{"formula": "a-InGaZnO4 model prepared by cooling at 270 K/ps", "case": "O atom (neighbours Zn at 1.86 Å (which has 3 O), Ga at 1.92 Å (4 O), Zn at 2.14 Å (5 O), In at 2.27 Å (5 O); 3.47 Å from the defect) at an O vacancy (charge +2; the missing O was bonded to 1 In and 2 Zn; nearest metals Zn at 2.6 Å, Zn at 2.7 Å, In at 3.1 Å, Zn at 3.5 Å and Ga at 3.6 Å), broadening of 1 eV, energy axis shifted so the ZnO peak matches experiment", "xc": "LAK with a full core hole on r²SCAN geometries", "remark": "not checked against measurements; a learned potential made the glass; includes a lasting rearrangement of the glass", "peak cross-section of the O K-edge absorption (1st of 3 peaks) [Mb]": 0.91, "peak cross-section of the O K-edge absorption (2nd of 3 peaks) [Mb]": 0.84, "peak cross-section of the O K-edge absorption (3rd of 3 peaks) [Mb]": 0.38}
{"formula": "amorphous In-Ga-Zn oxide (In:Ga:Zn = 2:3:1)", "case": "O atom (neighbours Zn at 1.96 Å (which has 4 O), Ga at 2.03 Å (5 O), In at 2.11 Å (6 O), In at 2.33 Å (6 O)), defect-free, quenched sample 6, 1 eV broadening, energy scale calibrated to ZnO's measured peak", "xc": "LAK with a full core hole on r²SCAN geometries", "remark": "not checked against measurements; a learned potential made the glass", "peak cross-section of the O K-edge absorption (1st of 3 peaks) [Mb]": 1.02, "peak cross-section of the O K-edge absorption (2nd of 3 peaks) [Mb]": 0.75, "peak cross-section of the O K-edge absorption (3rd of 3 peaks) [Mb]": 0.36}